Simulation summary

## gas-phase dissociative electron attachment e⁻ + HfCl2(OMe)2 → HfCl(OMe)2 + Cl⁻
CCSD(T)//ωB97X-D3(BJ) results
remark: not checked against measurements
thermochemical threshold energy at 0 K: 1.80 eV

## reaction Cr(C2H4)(CO)5(g) + e⁻ → Cr(CO)5⁻(g) + C2H4(g)
r2SCAN-D4//ωB97X-D3(BJ) results
remark: not checked against measurements
thermochemical threshold energy at 0 K: -1.18 eV

## gas-phase dissociative ionization e⁻ + Se(NH2)(OtBu) → Se(OtBu) + NH2⁺ + 2 e⁻
CCSD(T)//ωB97X-D3(BJ) results
remark: not checked against measurements
thermochemical threshold energy at 0 K: 13.69 eV

## gas-phase dissociative electron attachment e⁻ + MnCp(CO)(PF3) → MnCp(PF3)⁻ + CO
B2GP-PLYP-D3(BJ)//ωB97X-D3(BJ) results
remark: not checked against measurements; a ground state's spin is unsure; spin-contaminated
thermochemical threshold energy at 0 K: 0.96 eV

## gas-phase ion-pair formation e⁻ + NbEtF4 → NbF4⁻ + C2H5⁺ + e⁻
CCSD(T)//ωB97X-D3(BJ) results
remark: not checked against measurements
thermochemical threshold energy at 0 K: 8.64 eV

## gas-phase dissociative ionization e⁻ + HfEt(NMe2)3 → HfEt(NMe2)2 + NMe2⁺ (rearranged) + 2 e⁻
r2SCAN-D4//ωB97X-D3(BJ) results
remark: not checked against measurements
thermochemical threshold energy at 0 K: 9.94 eV

## gas-phase dissociative ionization e⁻ + Ta(NtBu)Cl → Ta(NtBu)⁺ + Cl + 2 e⁻
CCSD(T)//ωB97X-D3(BJ) results
remark: not checked against measurements; a ground state's spin is unsure
thermochemical threshold energy at 0 K: 11.39 eV

## gas-phase dissociative ionization e⁻ + BMe2(NHtBu) → BMe2⁺ + NHtBu + 2 e⁻
CCSD(T)//ωB97X-D3(BJ) results
remark: not checked against measurements
thermochemical threshold energy at 0 K: 11.61 eV

## the gas-phase dissociative ionization e⁻ + AsCl2(NEt2) → AsCl(NEt2) + Cl⁺ + 2 e⁻
CCSD(T)//ωB97X-D3(BJ) results
remark: not checked against measurements
thermochemical threshold energy at 0 K: 16.20 eV

## the gas-phase ion-pair formation e⁻ + As(NMe2)3 → As(NMe2)2⁻ + NMe2⁺ (rearranged) + e⁻
r2SCAN-D4//ωB97X-D3(BJ) results
remark: not checked against measurements
thermochemical threshold energy at 0 K: 7.39 eV

## gas-phase dissociative ionization e⁻ + YCl2(NMe2) → YCl2 + NMe2⁺ (rearranged) + 2 e⁻
ωB97M-V//ωB97X-D3(BJ) results
remark: not checked against measurements
thermochemical threshold energy at 0 K: 9.56 eV

## the gas-phase dissociative electron attachment e⁻ + Sc(OEt)3 → Sc(OEt)2 + OEt⁻
B2GP-PLYP-D3(BJ)//ωB97X-D3(BJ) results
remark: not checked against measurements
thermochemical threshold energy at 0 K: 3.32 eV

## gas-phase ion-pair formation e⁻ + Pt(OH)(acac) → Pt(acac)⁺ + OH⁻ + e⁻, acac: acetylacetonato
r2SCAN-D4//ωB97X-D3(BJ) results
remark: not checked against measurements
thermochemical threshold energy at 0 K: 8.99 eV

## gas-phase dissociative ionization e⁻ + MgCpCl → MgCl + Cp⁺ + 2 e⁻
CCSD(T)//ωB97X-D3(BJ) results
remark: not checked against measurements
thermochemical threshold energy at 0 K: 12.06 eV

## gas-phase dissociative electron attachment e⁻ + ScH(OiPr)2 → ScH(OiPr)⁻ + OiPr
r2SCAN-D4//ωB97X-D3(BJ) results
remark: not checked against measurements
thermochemical threshold energy at 0 K: 4.25 eV

## gas-phase ion-pair formation e⁻ + AlMe(dmae) → AlMe⁺ + dmae⁻ + e⁻, dmae: 2-dimethylaminoethoxo
CCSD(T)//ωB97X-D3(BJ) results
remark: not checked against measurements
thermochemical threshold energy at 0 K: 10.17 eV